Calculated properties

| Compound | Functional | Remark | Result |
|---|---|---|---|
| melt-quenched amorphous SiYOx (Si:Y = 72:28) | r2SCAN+rVV10 | a learned potential made the glass | density ρ 3.170 g/cc; Young's modulus 80.458 GPa; avg. CN of cations 4.681; average bond length 1.891 Å; formation energy per atom -3.204 eV/atom |
| melt-quenched amorphous TaPbOx (Ta:Pb = 81:19) | r2SCAN with HSE06's shift | a learned potential made the glass | theoretical optical gap E_opt from Tauc extrapolation 4.384 eV; n at 633 nm 2.140 |
| amorphous Si81Y19 oxide | a learned potential | - | density ρ 2.716 g/cc; number density of atoms 67.780 atoms/nm³; cation coordination number (average) 4.393 |
| melt-quenched amorphous SiBOx (Si:B = 86:14) | DFT (r2SCAN) | a learned potential made the glass | zero-frequency dielectric constant 3.673 |